r2SCAN+rVV10 gives glassy Al0.55Ca0.26Si0.19O1.47 (remark: a learned potential made the glass; this method failed its lab check; its conductivities tend to be low) an Allen-Feldman thermal conductivity at 300 K of 1.08 W m-1 K-1 and a thermal diffusivity at 300 K of 0.491 mm²/s. r2SCAN+rVV10 predicts that amorphous Sb17Ge5Se78 (remark: a learned potential made the glass; this method failed its lab check; its conductivities tend to be low) has an Allen-Feldman thermal conductivity at 300 K of 0.137 W m-1 K-1 and a thermal diffusivity at 300 K of 0.106 mm²/s. r2SCAN+rVV10 gives glassy Ga0.89Sn0.11Ox (remark: a learned potential made the glass; this method failed its lab check; its conductivities tend to be low) an Allen-Feldman thermal conductivity at 300 K of 0.904 W m-1 K-1 and a thermal diffusivity at 300 K of 0.350 mm²/s. r2SCAN+rVV10 gives glassy Se0.63Ge0.32S0.05 (remark: a learned potential made the glass; this method failed its lab check; its conductivities tend to be low) an Allen-Feldman thermal conductivity at 300 K of 0.152 W m-1 K-1 and a thermal diffusivity at 300 K of 0.120 mm²/s. r2SCAN+rVV10 predicts that glassy Si3C7 (ρ = 2.770 g/cm³) (remark: a learned potential made the glass; this method failed its lab check; its conductivities tend to be low) has an Allen-Feldman thermal conductivity at 300 K of 1.21 W m-1 K-1 and a thermal diffusivity at 300 K of 0.574 mm²/s. r2SCAN+rVV10 gives glassy silicon strontium oxynitride (Si0.93Sr0.07O0.477N0.969) (remark: a learned potential made the glass; this method failed its lab check; its conductivities tend to be low) an Allen-Feldman thermal conductivity at 300 K of 1.14 W m-1 K-1 and a thermal diffusivity at 300 K of 0.566 mm²/s. r2SCAN+rVV10 predicts that glassy Te0.58Sb0.42 (remark: a learned potential made the glass; this method failed its lab check; its conductivities tend to be low) has an Allen-Feldman thermal conductivity at 300 K of 0.164 W m-1 K-1 and a thermal diffusivity at 300 K of 0.144 mm²/s. r2SCAN+rVV10 predicts that glassy Sn0.42Mg0.3Zr0.2Zn0.08O1.62 (remark: a learned potential made the glass; this method failed its lab check; its conductivities tend to be low) has an Allen-Feldman thermal conductivity at 300 K of 0.887 W m-1 K-1 and a thermal diffusivity at 300 K of 0.350 mm²/s. r2SCAN+rVV10 gives glassy Si0.65Zn0.35O1.65 (remark: a learned potential made the glass; this method failed its lab check; its conductivities tend to be low) an Allen-Feldman thermal conductivity at 300 K of 0.732 W m-1 K-1 and a thermal diffusivity at 300 K of 0.382 mm²/s. r2SCAN+rVV10 gives glassy S0.33Se0.31Ge0.19As0.17 (remark: a learned potential made the glass; this method failed its lab check; its conductivities tend to be low) an Allen-Feldman thermal conductivity at 300 K of 0.152 W m-1 K-1 and a thermal diffusivity at 300 K of 0.115 mm²/s. r2SCAN+rVV10 predicts that glassy CH (atomic ratio C:H = 66.7:33.3, ρ = 1.8 g/cm³) (remark: a learned potential made the glass; this method failed its lab check; its conductivities tend to be low) has an Allen-Feldman thermal conductivity at 300 K of 1.08 W m-1 K-1 and a thermal diffusivity at 300 K of 0.634 mm²/s. r2SCAN+rVV10 predicts that glassy Si0.39Hf0.37Al0.24O1.88 (remark: a learned potential made the glass; this method failed its lab check; its conductivities tend to be low) has an Allen-Feldman thermal conductivity at 300 K of 0.682 W m-1 K-1 and a thermal diffusivity at 300 K of 0.323 mm²/s. r2SCAN+rVV10 predicts that glassy silicon aluminum zirconium oxynitride (Si0.81Al0.12Zr0.07O0.496N0.963) (remark: a learned potential made the glass; this method failed its lab check; its conductivities tend to be low) has an Allen-Feldman thermal conductivity at 300 K of 1.15 W m-1 K-1 and a thermal diffusivity at 300 K of 0.555 mm²/s. r2SCAN+rVV10 predicts that glassy C-Si (29 at.% Si, balance C, ρ = 2.052 g/cm³) (remark: a learned potential made the glass; this method failed its lab check; its conductivities tend to be low) has an Allen-Feldman thermal conductivity at 300 K of 0.946 W m-1 K-1 and a thermal diffusivity at 300 K of 0.577 mm²/s. r2SCAN+rVV10 gives glassy In0.35Zn0.25Ge0.21Sn0.19O1.57 (remark: a learned potential made the glass; this method failed its lab check; its conductivities tend to be low) an Allen-Feldman thermal conductivity at 300 K of 0.730 W m-1 K-1 and a thermal diffusivity at 300 K of 0.293 mm²/s. r2SCAN+rVV10 predicts that amorphous Sn51Zn29Zr11In9 oxide (remark: a learned potential made the glass; this method failed its lab check; its conductivities tend to be low) has an Allen-Feldman thermal conductivity at 300 K of 0.844 W m-1 K-1 and a thermal diffusivity at 300 K of 0.334 mm²/s. r2SCAN+rVV10 predicts that amorphous Al63Sr21K16 oxide (remark: a learned potential made the glass; this method failed its lab check; its conductivities tend to be low) has an Allen-Feldman thermal conductivity at 300 K of 0.798 W m-1 K-1 and a thermal diffusivity at 300 K of 0.396 mm²/s. r2SCAN+rVV10 predicts that glassy As0.49S0.32Ge0.19 (remark: a learned potential made the glass; this method failed its lab check; its conductivities tend to be low) has an Allen-Feldman thermal conductivity at 300 K of 0.178 W m-1 K-1 and a thermal diffusivity at 300 K of 0.119 mm²/s. r2SCAN+rVV10 predicts that glassy Te0.83Sb0.09Ge0.08 (remark: a learned potential made the glass; this method failed its lab check; its conductivities tend to be low) has an Allen-Feldman thermal conductivity at 300 K of 0.143 W m-1 K-1 and a thermal diffusivity at 300 K of 0.127 mm²/s. r2SCAN+rVV10 predicts that amorphous Si48C24B17N11 at 2.721 g/cm³ (remark: a learned potential made the glass; this method failed its lab check; its conductivities tend to be low) has an Allen-Feldman thermal conductivity at 300 K of 1.06 W m-1 K-1 and a thermal diffusivity at 300 K of 0.501 mm²/s. r2SCAN+rVV10 predicts that glassy Ta0.6Nb0.23La0.17O2.33 (remark: a learned potential made the glass; this method failed its lab check; its conductivities tend to be low) has an Allen-Feldman thermal conductivity at 300 K of 0.653 W m-1 K-1 and a thermal diffusivity at 300 K of 0.303 mm²/s. r2SCAN+rVV10 gives amorphous C<sub>65</sub>H<sub>22</sub>Si<sub>13</sub> (2.106 g/cm3) (remark: a learned potential made the glass; this method failed its lab check; its conductivities tend to be low) an Allen-Feldman thermal conductivity at 300 K of 1.01 W m-1 K-1 and a thermal diffusivity at 300 K of 0.564 mm²/s. r2SCAN+rVV10 gives glassy Ti0.49Ta0.23Ge0.2Nb0.08O2.16 (remark: a learned potential made the glass; this method failed its lab check; its conductivities tend to be low) an Allen-Feldman thermal conductivity at 300 K of 0.834 W m-1 K-1 and a thermal diffusivity at 300 K of 0.362 mm²/s. r2SCAN+rVV10 predicts that glassy silicon yttrium calcium oxynitride (Si0.55Y0.36Ca0.09O0.643N0.725) (remark: a learned potential made the glass; this method failed its lab check; its conductivities tend to be low) has an Allen-Feldman thermal conductivity at 300 K of 0.793 W m-1 K-1 and a thermal diffusivity at 300 K of 0.378 mm²/s. r2SCAN+rVV10 gives amorphous Ta94Al6 oxide (remark: a learned potential made the glass; this method failed its lab check; its conductivities tend to be low) an Allen-Feldman thermal conductivity at 300 K of 0.695 W m-1 K-1 and a thermal diffusivity at 300 K of 0.318 mm²/s. r2SCAN+rVV10 predicts that amorphous 72.6HfO<sub>2</sub>–27.4Ta<sub>2</sub>O<sub>5</sub> (mol%) (remark: a learned potential made the glass; this method failed its lab check; its conductivities tend to be low) has an Allen-Feldman thermal conductivity at 300 K of 0.728 W m-1 K-1 and a thermal diffusivity at 300 K of 0.310 mm²/s. r2SCAN+rVV10 predicts that amorphous C78H22 at 1.854 g/cm³ (remark: a learned potential made the glass; this method failed its lab check; its conductivities tend to be low) has an Allen-Feldman thermal conductivity at 300 K of 1.17 W m-1 K-1 and a thermal diffusivity at 300 K of 0.726 mm²/s. r2SCAN+rVV10 gives glassy aluminum hafnium scandium oxynitride (Al0.5Hf0.39Sc0.11O0.727N0.645) (remark: a learned potential made the glass; this method failed its lab check; its conductivities tend to be low) an Allen-Feldman thermal conductivity at 300 K of 0.840 W m-1 K-1 and a thermal diffusivity at 300 K of 0.351 mm²/s. r2SCAN+rVV10 gives glassy Se0.77Ge0.23 (remark: a learned potential made the glass; this method failed its lab check; its conductivities tend to be low) an Allen-Feldman thermal conductivity at 300 K of 0.141 W m-1 K-1 and a thermal diffusivity at 300 K of 0.111 mm²/s. r2SCAN+rVV10 predicts that amorphous Sb49Te29Se22 (remark: a learned potential made the glass; this method failed its lab check; its conductivities tend to be low) has an Allen-Feldman thermal conductivity at 300 K of 0.170 W m-1 K-1 and a thermal diffusivity at 300 K of 0.138 mm²/s. r2SCAN+rVV10 predicts that glassy S0.5Te0.43Sb0.07 (remark: a learned potential made the glass; this method failed its lab check; its conductivities tend to be low) has an Allen-Feldman thermal conductivity at 300 K of 0.147 W m-1 K-1 and a thermal diffusivity at 300 K of 0.115 mm²/s. r2SCAN+rVV10 gives glassy Te0.61Sb0.32Si0.07 (remark: a learned potential made the glass; this method failed its lab check; its conductivities tend to be low) an Allen-Feldman thermal conductivity at 300 K of 0.147 W m-1 K-1 and a thermal diffusivity at 300 K of 0.129 mm²/s.